Computed values

HfV₂SiC₄ in #156, at 4 GPa by PBEsol => density of states within about 0.2 eV of the Fermi level 0.587 states/eV per atom
NiPd₃Au₂Sn₈ in #6 by r²SCAN => volume 21.4 Å³ per atom
Ba2ZnMg in Imm2, on the lattice of Ba2ZnAl by r2SCAN+SOC => mean Fermi velocity 3.575 10⁵ m/s
LiCa₂CuO₄ in #123 by MACE-MPA-0 (machine-learned potential) => volume 11.9 Å³ per atom